* VY2AsO8 [#119]: SevenNet-0+D3(BJ) (machine-learned potential) volume 13.5 Å³/atom
* VScYAsO8 [#119]: LDA+U volume 12.1 Å³/atom
* Mn3MoCr2Fe6 [#71]: r2SCAN (remark: doubtful) volume 12.4 Å³/atom
* SnLi4O4 [#63]: rigid-ion Morse (force field) volume 10.5 Å³/atom